Simulation summary

r2SCAN+rVV10 run on bilayer of PtSSe (S-Pt-Se from the bottom) on GaS with its upper layer shifted 1/6 of the cell's long diagonal from AbbA AcB stacking, A/B/C positions listed from the lowest plane, anions capitalized, commensurate cell from straining to a common lattice, AbbA BaC is at 1/3 (remark: not checked against measurements) finished: energy relative to AbbA BaC stacking = 47.41 meV per unit cell, interlayer spacing between the facing atomic planes = 3.465 Å, electrostatic potential step (vacuum above minus below) = 638.2 mV